First-principles data

rev-vdW-DF2 run on Al3GeN (Pm-3m, #221), pressurized to 12 GPa finished: computed band gap = 0.00 eV
PBEsol run on Hf2IrPtCu2Al2 (P-4m2) finished: ΔH_f = -0.70 eV per atom
AM05 run on PdFeO2 (R-3m) finished: mean density of states in a window of roughly ±0.2 eV centred on E_F = 1.109 states/eV per atom, Fermi velocity averaged over the Fermi surface = 1.535 10⁵ m/s, DOS spin polarization near E_F = -58.13 %
r2SCAN+D3(BJ) run on C3H6O (P2_1/c, #14) finished: minimum first-shell coordination distance d_min of O = 1.216 angstrom, longest center-to-vertex distance in the O coordination polyhedron = 1.216 angstrom
r2SCAN+D3(BJ) run on C18H14N2S4 (P21/c), +1% biaxial strain in the (100) plane, other dimensions held finished: computed band gap = 2.42 eV
GLLB-SC run on InGaSSe (Pmn2_1, #31), biaxially strained by +2% in the (001) plane finished: computed lowest direct bandgap = 2.493 eV
PBEsol run on Mg2Hg2Zn3CdS8 (Pm) finished: median of the energy distribution of optical transitions = 5.574 eV
BEEF-vdW run on Zr6SiP2 (P-62m, #189) (remark: doubtful: it includes the strain energy of another functional's geometry) finished: ΔH_f = -0.95 eV per atom